Q: What does PBEsol give for zinc-blende BeS (F-43m, No. 216)?
A: The hole effective mass (harmonic mean over directions) is 0.452 m_0.

Task: estimate the PBEsol result for monoclinic Zn₄S₃O (Cm, No. 8) (+1.2% biaxial strain in the (010) plane).
Answer: hole effective mass (harmonic mean over directions) 0.355 m_0, E_strained − E_unstrained 2.156 meV per atom and average in-plane stress (tensile positive) 1.732 GPa